r2SCAN meta-GGA gives Lu5BiTe4 (space group Immm) (same cell size and shape as Lu5BiSe4) a calculated energy gap of 0.0 eV. optB88-vdW gives SrYZn2Ga2 (space group P-3m1) a calculated energy gap of 0.0 eV. r2SCAN+D3(BJ) gives HfSnPtS6 (space group P3m1) a calculated energy gap of 1.0 eV. HSE06 hybrid DFT gives TiSnPtS6 (space group P3m1) (on the lattice of NbSnPtS6) a calculated energy gap of 1.1 eV. HSE06 hybrid DFT gives SiSe (silicon monoselenide) (space group C2/m) (remark: doubtful) a calculated energy gap of 0.5 eV. PBEsol+SOC gives La2PdCuSi4 (space group Amm2) a calculated energy gap of 0.0 eV. DFT (PBEsol) predicts that In4Ga3AlAs8 (space group P-4m2) (+1.5% [110] uniaxial strain) has a calculated energy gap of 0.0 eV. DFT-LDA gives PtLi (space group Pmmn) (same cell size and shape as PtPd) a calculated energy gap of 0.0 eV. DFT (PBEsol) gives Nb3Mo3SiGe (space group R3) a calculated energy gap of 0.0 eV. r2SCANh predicts that Sr2CuF6 (space group Cmce) has a calculated energy gap of 4.4 eV. HSE06 hybrid DFT gives Sc2Al3InN6 (space group P1) (on the lattice of Ga2Al3InN6) a calculated energy gap of 4.2 eV. Experiment gives UNi2In (Fm-3m) a band gap of 0 eV (MnCu2Al type, a metal, no gap). HISS gives UNi2In (space group Fm-3m) a calculated energy gap of 0.0 eV.